First-principles data

hydroxylated α-cristobalite SiO<sub>2</sub>(101) (single silanols, 4.9 OH/nm²), band of the Si-O stretch of OH bonded to Hf and Si (one mode per cell) at the reacting site before the step O-HfCl3* + H2S → O-HfCl2(SH)* + HCl (earlier: HfCl4 binds at O-H and loses Cl as HCl), 1.6 nm² supercell | GGA-PBEsol (remark: not checked against measurements; less sure, as it couples to atoms that were held) | infrared intensity (per cell, field normal to the surface) 47 km/mol